Calculated properties

* AcAl3 [P63/mmc], (11-20) surface: r2SCAN WF 3.41 eV
* intermetallic MnFeCo₂ [P4/mmm, no. 123], (110) facet: r2SCAN WF 4.66 eV
* TiV₂C₃ (titanium vanadium carbide) [C2/m, no. 12], (101̄) facet: r2SCAN WF 4.03 eV
* Ti2TaN3 [P63/mmc], (10-12) surface: r2SCAN WF 3.59 eV
* Mo₃P (molybdenum phosphide) [I4̄2m, no. 121], (110) facet: r2SCAN+rVV10 WF 4.17 eV
* Mo2RuB2 [P4/mbm], (310) surface: r2SCAN WF 4.51 eV
* MnAl₂B (manganese aluminum boride) [Pmmn, no. 59], (001) facet: r2SCAN WF 4.36 eV
* intermetallic ScTi₂Tc₄ [R3̄m, no. 166], (112̄3) facet: r2SCAN WF 3.79 eV
* TbGa3 [P63/mmc], (10-10) surface: r2SCAN WF 3.27 eV
* α-MnAs, (202̄1) facet: r2SCAN WF 4.71 eV
* ErRh₃Si₂ (erbium rhodium silicide) [Imma, no. 74], (121) facet: r2SCAN WF 4.44 eV
* SrCaLaCu2ZnSi3 [C2/m], (13-2) surface: r2SCAN WF 3.52 eV
* TaNiB [Pnma], (112) surface, no spin: r2SCAN WF 4.57 eV
* intermetallic Fe₃Pt [Pm3̄n, no. 223], (111) facet: r2SCAN+rVV10 WF 4.34 eV
* Bi₃OTe₃ [P6₃/m, no. 176], (123̄1) facet: r2SCAN+rVV10 WF 4.16 eV
* Zr₃₀BeIn₄Bi₁₈N [P31m, no. 157], (101̄0) facet: PBEsol WF 4.06 eV
* Au₂Ti₄N₃ (gold titanium nitride) [P3̄m1, no. 164], (0001) facet: PBEsol WF 4.48 eV
* Pd₄Sb (palladium antimonide) [C2/m, no. 12], (001) facet: r2SCAN WF 4.81 eV
* intermetallic Lu₂Mg₃Pb₃ [P6₃/mcm, no. 193], (101̄2) facet: r2SCAN WF 3.94 eV
* Mg3GeN [Pm-3m], (111) surface: r2SCAN WF 4.25 eV
* MoReSi₄ (molybdenum rhenium silicide) [P4/mmm, no. 123], (211) facet: r2SCAN WF 4.75 eV
* CuIrO2 [P63/mmc], (10-12) surface: r2SCAN+U WF 5.50 eV
* Bi₆RuO₁₂ (bismuth ruthenium oxide) [P1̄, no. 2], (101̄) facet: r2SCAN WF 4.53 eV
* Ti2TaOs2Au2 [I4/mmm], (110) surface: r2SCAN WF 4.62 eV
* Y₅Zr₂N₆F₂ [R3̄m, no. 166], (0001) facet: r2SCAN+rVV10 WF 2.70 eV
* MoGaAl [Fdd2], (010) surface: r2SCAN WF 4.18 eV
* La₅Se₄S₄ [I4̄, no. 82], (001) facet: r2SCAN+rVV10 WF 3.79 eV
* La₃CAs [Pnma, no. 62], (001) facet: r2SCAN WF 2.63 eV
* Fe₂Al₂Ge (iron aluminum germanide) [C2/m, no. 12], (111) facet: r2SCAN WF 4.48 eV
* epsilon-Ti2N [P42/mnm], (110) surface: r2SCAN WF 3.60 eV
* MgNiN (magnesium nickel nitride) [P4₂/mmc, no. 131], (102) facet: r2SCAN WF 3.72 eV
* YHfRe4 [P63mc], (21-30) surface: r2SCAN WF 3.83 eV